Computed values

crystal & case & method & remark & enthalpy at 298 K with respect to the infinitely separated reactants [kJ mol⁻¹] \\
\hline
gas-phase RhCl3···SiH2Cl2 adduct formed prior to ligand exchange to RhHCl2 and SiHCl3 & 2S+1 = 1 & PBE0-D3(BJ)//ωB97X-D3(BJ) & not checked against measurements; a ground state's spin is unsure & -72.8 \\
intermediate along the protonolysis pathway Mo(CH$_2$CHCH$_2$)$_4$(g) + HI(g) → Mo(CH$_2$CHCH$_2$)$_3$I(g) + CH$_3$CHCH$_2$(g) & total spin 0, its only reacting bonds being the reactant-side Mo-C and the product-side H-C & r2SCAN-D4//ωB97X-D3(BJ) & not checked against measurements & 19.5 \\
the reactant complex of the gas-phase abstraction Cu(acac)2 + O → Cu(CH3C(O)CHC(CH2)O)(acac) + OH & quartet; acac: acetylacetonate & PW6B95-D3(BJ)//ωB97X-D3(BJ) & not checked against measurements & -11.3 \\
intermediate in the gas-phase exchange of ligands between WH(O)Cl$_3$ and BH$_3$ to give WH$_2$(O)Cl$_2$ and BH$_2$Cl & S = 0, new bonds formed and old bonds not yet broken & PBE0-D3(BJ)//ωB97X-D3(BJ) & not checked against measurements & -76.1 \\
WOF$_4$···CH$_3$CH$_2$OH precursor complex on the gas-phase protolysis pathway to WO(CH$_3$CH$_2$O)F$_3$ + HF & in the singlet electronic state & PW6B95-D3(BJ)//ωB97X-D3(BJ) & not checked against measurements & -86.4 \\
an intermediate of the gas-phase oxidative addition Ir(Me-amd)(CO) + CH4 → IrH(Me-amd)(CH3)(CO) & singlet, with both the old and the new bonds; Me-amd: N,N'-dimethylacetamidinate & ωB97M-V//ωB97X-D3(BJ) & not checked against measurements & -69.7 \\
exit-channel complex of the gas-phase Ni(CH$_2$CHCH$_2$)$_2$ + SiCl(CH$_3$)$_3$ → Ni(CH$_2$CHCH$_2$)Cl + Si(CH$_2$CHCH$_2$)(CH$_3$)$_3$ ligand exchange & in the singlet electronic state & PBE0-D3(BJ)//ωB97X-D3(BJ) & not checked against measurements & -6.7 \\
exit-channel complex of the gas-phase CoCl$_2$ + AlH(CH$_3$)$_2$ → CoHCl + Al(CH$_3$)$_2$Cl ligand exchange & 2S + 1 = 4 & r2SCAN-D4//ωB97X-D3(BJ) & not checked against measurements & -166.4 \\
reactant complex of the gas-phase ligand exchange Ni(acac)2 + Al(CH3)3 → Ni(acac)(CH3) + Al(acac)(CH3)2 & triplet; acac: acetylacetonate & PW6B95-D3(BJ)//ωB97X-D3(BJ) & not checked against measurements; a ground state's spin is unsure & -110.0 \\
pre-reactive complex of the abstraction Pt(CH$_3$)$_2$(CO)$_2$ + Cl → Pt(CH$_2$)(CH$_3$)(CO)$_2$ + HCl in the gas phase & spin-1/2 state & ωB97M-V//ωB97X-D3(BJ) & not checked against measurements & -104.4 \\
In(CH$_3$)$_3$·(CH$_3$)$_3$CNH$_2$ adduct preceding gas-phase protolysis to In((CH$_3$)$_3$CNH)(CH$_3$)$_2$ and CH$_4$ & in the singlet electronic state & PW6B95-D3(BJ)//ωB97X-D3(BJ) & not checked against measurements & -68.7 \\
the reactant complex of the gas-phase protolysis MoO2F2 + (CH3)3CNH2 → MoO2((CH3)3CNH)F + HF & singlet & ωB97M-V//ωB97X-D3(BJ) & not checked against measurements & -100.5 \\